At the DFT (r2SCAN) level, HfZrSbAs in P63mc shows a formation energy of -1.03 eV per atom. At the DFT (r2SCAN) level, cubic GdAu2In intermetallic in Fm-3m shows a formation energy of -0.74 eV per atom. According to DFT (r2SCAN), rhombohedral ytterbium neptunium oxide (Yb6NpO12) in R-3 has a formation energy of -3.45 eV per atom. According to DFT (r2SCAN), CuNi2Se4 in Cmmm has a formation energy of -0.32 eV per atom.